the gas-phase dissociative ionization e⁻ + GaMe3(PH3) → GaMe2(PH3) + CH3⁺ + 2 e⁻ was studied in r2SCAN-D4//ωB97X-D3(BJ) (remark: not checked against measurements), where its thermochemical threshold energy at 0 K equals 13.06 eV.